Calculated properties

HSE06+D3(BJ)-ATM predicts that γ-indium monoselenide (R3m, #160) (uniaxial strain ∥ [112̄0]: +1.6%) (remark: doubtful: it includes the strain energy of another functional's geometry) has an E(ε) − E(0) of 3.139 meV atom⁻¹.